First-principles data

Compound & Symmetry & Case & Method & Remark & Result \\
\hline
SnGeSTe & Pm & sheet, 2 layers & r2SCAN+rVV10 & - & theoretical bandgap 0.32 eV \\
Ag$_8$Cu (0001) surface & P-31m & thickness t = 13.9 Å & HSE06 hybrid DFT & - & theoretical bandgap 0.00 eV \\
Hf4Fe & I4/m & (100) surface, 11.5 Å film & r2SCAN meta-GGA & - & magnetic moment per atom 0.13 μB/atom \\
La$_5$Sn$_2$O$_{12}$ & C2/m & Tl$_{\mathrm{Sn}}$ center, 1 out of 4 & r2SCAN meta-GGA & - & substitution energy 5.28 eV \\
Pt2In3 & P-3m1 & Ge substituting for Pt, 1 in 12 & GGA-PBEsol & doubtful & substitution energy 2.41 eV \\
BaMg2PtAu & I4mm & (100) surface, 4.4 Å film & GGA-PBEsol & doubtful & N(E) within ~0.2 eV of E$_F$ 0.622 states/eV per atom \\
CoTeI & C2/m & sheet, 1 layer & rVV10 & - & theoretical direct band gap 0.769 eV \\
In$_3$Ga$_3$N$_5$As & Cm & C$_{\mathrm{N}}$ center (site 4 of 5), 1 out of 15 & GGA-PBEsol & doubtful & substitution energy 1.22 eV \\
Sc$_4$PtCu$_2$Ga & R-3m & - & r2SCAN meta-GGA & - & theoretical bandgap 0.00 eV \\
PdAu4SnAs2 & Immm & - & DFT-LDA & doubtful: it includes the strain energy of another functional's geometry & ΔE$_{mix}$ vs. Immm Au$_5$SnAs$_2$ and Immm Pd$_5$SnAs$_2$ -5.171 meV per atom \\
H$_2$V$_2$O$_5$ (100) surface & C2/m & thickness t = 11.9 Å & r2SCAN meta-GGA & - & work function 5.39 eV \\
Sr2MnTe2F2 & P-4m2 & - & r2SCAN meta-GGA & - & maximum site-projected spin moment 4.409 Bohr magnetons \\
MgAg$_2$InF$_7$ weberite & - & Al$_{\mathrm{In}}$ center, 1 out of 4 & DD-r2SCANH & - & theoretical maximum gap around the Fermi energy 6.035 eV; theoretical occupied-unoccupied gap 6.035 eV \\
HfZr$_3$S$_6$Se$_2$ & P1 & neutral Se$_{\mathrm{i}}$ center, 24 atoms per supercell, pure elements as reference & rVV10 & doubtful: it relaxed to a cell whose proportions differ from the given one's by over 8% & formation energy 1.65 eV \\
ScNbP (110) surface & Pnma & thickness t = 9.4 Å & r2SCAN meta-GGA & doubtful: it includes the strain energy of another functional's geometry & surface energy γ 2.02 J/m² \\
VSnPtS$_6$ & Cm & neutral Vac$_{\mathrm{S}}$ center (next to 2 Sn and 1 V), 27-atom host supercell & rVV10 & - & mean outward relaxation of the nearest neighbours around the defect 0.214 angstrom; maximum host-atom displacement 0.554 angstrom \\
tetragonal YOCl & P4/nmm & neutral Li interstitial, 24-atom cell & HSE06 hybrid DFT & - & theoretical maximum gap around the Fermi energy 5.227 eV; theoretical occupied-unoccupied gap 0.256 eV; total magnetic moment per cell 0.998 Bohr magnetons; maximum site-projected spin moment 0.102 Bohr magnetons \\
Sr$_2$AgPdAu$_8$ & P-6m2 & - & r2SCAN meta-GGA & - & average volume per atom 21.0 A^3/atom \\
6R-TaSe2 & R3m & Hf substituting for Ta (site 2 of 2), 5.56% Hf & TASK & doubtful: the cells may differ in a second way, such as a distortion that only some of them made, so their differences needn't come from the stated change & N(E) within ~0.4 eV of E$_F$ 0.429 states/eV per atom \\
Au$_3$In$_3$BiSb$_2$ & P3m1 & Hg$_{\mathrm{Au}}$ center (next to 4 In and 4 Sb), 1 out of 12 & HISS & - & N(E) within ~0.4 eV of E$_F$ 0.341 states/eV per atom \\
RhPd$_5$ (110) surface & P4/mmm & thickness t = 3.9 Å & GGA-PBEsol & doubtful & N(E) within ~0.2 eV of E$_F$ 2.067 states/eV per atom \\
Mg$_{10}$LaPd$_2$ & P-1 & neutral Mg$_{\mathrm{Pd}}$ center, 26-atom host supercell & AM05 & - & N(E) within ~0.4 eV of E$_F$ 0.508 states/eV per atom \\
AgCuF$_6$ & P312 & neutral O$_{\mathrm{i}}$ center, 24-atom host supercell & PBEsol0 & - & theoretical maximum gap around the Fermi energy 2.680 eV; theoretical occupied-unoccupied gap 2.680 eV; total magnetic moment per cell 0.000 Bohr magnetons; maximum site-projected spin moment 1.242 Bohr magnetons \\
Cs2PSe5 & P-1 & As substituting for P, 1 in 4 & DD-PBE0 & - & theoretical maximum gap around the Fermi energy 2.753 eV; theoretical occupied-unoccupied gap 2.753 eV \\
Cr$_{23}$C$_6$ & Fm-3m & Cl$_{\mathrm{C}}$ center, 1 out of 6 & r2SCAN meta-GGA & - & a-axis length 10.57 angstrom; mean distance between the dopant and its 8 nearest neighbours 2.211 angstrom; relative variation of the volume per atom 2.704 % \\
Co & Fm-3m & - & GGA-PBEsol & - & m$_L$ (most magnetic element) 0.068 Bohr magnetons \\
MoP$_2$ & Cmc2$_1$ & As$_{\mathrm{Mo}}$ center, 8.33% As substitution & r2SCAN meta-GGA & - & N(E) within ~0.4 eV of E$_F$ 0.194 states/eV per atom \\
NiPdZn10 & Imm2 & - & GGA-PBEsol & - & bulk modulus K 120 GPa \\
In$_4$PAs$_3$ (100) surface & Pmn2$_1$ & thickness t = 10.7 Å & GGA-PBEsol & - & theoretical direct band gap 0.744 eV \\
MnPbTeO6 & P312 & - & HLE16 & not the ground state & magnetic moment per atom 0.33 μB/atom \\
TaPt$_2$ (110) surface & I4/mmm & thickness t = 9.5 Å & r2SCAN meta-GGA & - & work function 4.95 eV \\
Nb$_2$Te & P4/nmm & - & r2SCAN+D3(BJ) & - & N(E) within ~0.4 eV of E$_F$ 0.623 states/eV per atom \\